First-principles data

Within r2SCAN+rVV10, the removal of one surface atom as SiF(g) on Cl-passivated Si(111) (one Cl per top Si atom) in which 2.6 Cl/nm² have been swapped for F (1.15 nm² cell) (remark: not checked against measurements; an upper bound) is found to have a lowest removal energy found among the sites, with any ligands supplied by the surface of 6.22 eV.